Simulation summary

Mo1 N3 Y1 [Ama2] by r²SCAN (remark: doubtful) → electron effective mass 0.69 m0
Al2 Co1 Ir2 Ni1 Zr2 [P4̄m2] by PBEsol → volume 15 Å³ per atom